Computed values

Compound  Case  Theory  Remark  Result
TiF3 on the Si/Ti-terminated (0001) surface of Ti5Si3  -  RPBE//rev-vdW-DF2  the same calculation in rev-vdW-DF2 missed its lab check on binding energies; the program warned about an electronic state  harmonic ΔG_ads at 200 °C, 10 Pa -1.03 eV; harmonic ΔG_ads at 300 °C, 10 Pa -0.75 eV; harmonic ΔG_ads at 400 °C, 10 Pa -0.47 eV
C6H6 on Ir(100)  -  r2SCAN+rVV10//rev-vdW-DF2  the same calculation in rev-vdW-DF2 missed its lab check on binding energies  harmonic ΔG_ads at 200 °C, 10 Pa -2.29 eV; harmonic ΔG_ads at 300 °C, 10 Pa -2.03 eV; harmonic ΔG_ads at 400 °C, 10 Pa -1.76 eV
Al(N(CH3)2)2Cl* on D0₂₃-ZrAl3(110) (Al-terminated)  -  rev-vdW-DF2  this method missed its lab check on binding energies  harmonic ΔG_ads at 200 °C, 10 Pa -1.42 eV; harmonic ΔG_ads at 300 °C, 10 Pa -1.11 eV; harmonic ΔG_ads at 400 °C, 10 Pa -0.79 eV
RhCp(CO)2 adsorbed on Rh(100)  -  r2SCAN+rVV10//rev-vdW-DF2  the same calculation in rev-vdW-DF2 missed its lab check on binding energies; an adsorbate's ring lies on the surface, and has nearly left its metal  harmonic ΔG_ads at 200 °C, 10 Pa -3.37 eV; harmonic ΔG_ads at 300 °C, 10 Pa -3.07 eV; harmonic ΔG_ads at 400 °C, 10 Pa -2.77 eV
HBr on the Mo/Si-terminated (110) surface of tetragonal MoSi2  -  r2SCAN+rVV10//rev-vdW-DF2  the same calculation in rev-vdW-DF2 missed its lab check on binding energies  harmonic ΔG_ads at 200 °C, 10 Pa 0.41 eV; harmonic ΔG_ads at 300 °C, 10 Pa 0.62 eV; harmonic ΔG_ads at 400 °C, 10 Pa 0.83 eV
Al(CH3CH(CH2)CH3)3 adsorbed on the Al-terminated Ni2Al3(10-11) surface  -  optB88-vdW//rev-vdW-DF2  the same calculation in rev-vdW-DF2 missed its lab check on binding energies; some starts fell apart, so it may be short-lived  harmonic ΔG_ads at 200 °C, 10 Pa -0.12 eV; harmonic ΔG_ads at 300 °C, 10 Pa 0.18 eV; harmonic ΔG_ads at 400 °C, 10 Pa 0.47 eV
HMe-amd adsorbed on Ni/Si-terminated NiSi(010) (axes b < a < c)  HMe-amd: N,N'-dimethylacetamidine  rev-vdW-DF2  this method missed its lab check on binding energies  harmonic ΔG_ads at 200 °C, 10 Pa -0.76 eV; harmonic ΔG_ads at 300 °C, 10 Pa -0.43 eV; harmonic ΔG_ads at 400 °C, 10 Pa -0.12 eV
Cu(hfac)2 adsorbed on Al/Cu-terminated θ-CuAl2(101)  hfac: hexafluoroacetylacetonate  r2SCAN+rVV10//rev-vdW-DF2  the same calculation in rev-vdW-DF2 missed its lab check on binding energies; a bond is so stretched that an adsorbate may be little more than its pieces; some starts fell apart, so it may be short-lived  harmonic ΔG_ads at 200 °C, 10 Pa -2.69 eV; harmonic ΔG_ads at 300 °C, 10 Pa -2.40 eV; harmonic ΔG_ads at 400 °C, 10 Pa -2.11 eV
AlF3* on Al-terminated NiAl(100)  -  rev-vdW-DF2  this method missed its lab check on binding energies  harmonic ΔG_ads at 200 °C, 10 Pa -1.46 eV; harmonic ΔG_ads at 300 °C, 10 Pa -1.21 eV; harmonic ΔG_ads at 400 °C, 10 Pa -0.96 eV
C2H4 on the Hf/N-terminated (100) surface of HfN  -  optB88-vdW//rev-vdW-DF2  the same calculation in rev-vdW-DF2 missed its lab check on binding energies  harmonic ΔG_ads at 200 °C, 10 Pa 0.00 eV; harmonic ΔG_ads at 300 °C, 10 Pa 0.24 eV; harmonic ΔG_ads at 400 °C, 10 Pa 0.48 eV
Al(C2H5)2Cl on the Al/Co-terminated (110) surface of CoAl  -  rev-vdW-DF2  this method missed its lab check on binding energies  harmonic ΔG_ads at 300 °C, 10 Pa -0.16 eV; harmonic ΔG_ads at 400 °C, 10 Pa 0.12 eV
CH3F* on Si-terminated Mo5Si3(110)  -  optB88-vdW//rev-vdW-DF2  the same calculation in rev-vdW-DF2 missed its lab check on binding energies  harmonic ΔG_ads at 200 °C, 10 Pa 0.70 eV; harmonic ΔG_ads at 300 °C, 10 Pa 0.89 eV; harmonic ΔG_ads at 400 °C, 10 Pa 1.08 eV
Al(CH3CH(CH2)CH3)F2 adsorbed on Al/Ru-terminated RuAl(110)  -  optB88-vdW//rev-vdW-DF2  the same calculation in rev-vdW-DF2 missed its lab check on binding energies  harmonic ΔG_ads at 200 °C, 10 Pa -0.57 eV; harmonic ΔG_ads at 300 °C, 10 Pa -0.30 eV; harmonic ΔG_ads at 400 °C, 10 Pa -0.03 eV
AlCl3 adsorbed on Al/Cu-terminated η2-CuAl (001) (b < c < a axis convention)  -  RPBE//rev-vdW-DF2  the same calculation in rev-vdW-DF2 missed its lab check on binding energies  harmonic ΔG_ads at 200 °C, 10 Pa -0.15 eV; harmonic ΔG_ads at 300 °C, 10 Pa 0.09 eV; harmonic ΔG_ads at 400 °C, 10 Pa 0.34 eV
Zr(N(CH3)2)3Cp adsorbed on Si-terminated ZrSi2(021) (axes c < a < b)  -  optB88-vdW//rev-vdW-DF2  the same calculation in rev-vdW-DF2 missed its lab check on binding energies  harmonic ΔG_ads at 200 °C, 10 Pa 0.19 eV; harmonic ΔG_ads at 300 °C, 10 Pa 0.53 eV; harmonic ΔG_ads at 400 °C, 10 Pa 0.86 eV
CH2CHNH2 on the Co/Si-terminated (110) surface of CoSi2  -  optB88-vdW//rev-vdW-DF2  the same calculation in rev-vdW-DF2 missed its lab check on binding energies  harmonic ΔG_ads at 200 °C, 10 Pa -0.13 eV; harmonic ΔG_ads at 300 °C, 10 Pa 0.16 eV; harmonic ΔG_ads at 400 °C, 10 Pa 0.45 eV
Hf(N(CH3)2)4 adsorbed on Si-terminated HfSi(210) (axes b < c < a)  -  optB88-vdW//rev-vdW-DF2  the same calculation in rev-vdW-DF2 missed its lab check on binding energies  harmonic ΔG_ads at 200 °C, 10 Pa -0.90 eV; harmonic ΔG_ads at 300 °C, 10 Pa -0.50 eV; harmonic ΔG_ads at 400 °C, 10 Pa -0.11 eV